DFT results

Calculations on Si: the Si(001) surface with 3 Ge added, structure 44a901 with PBEsol yield a ΔE vs. initial structure of -0.27 eV.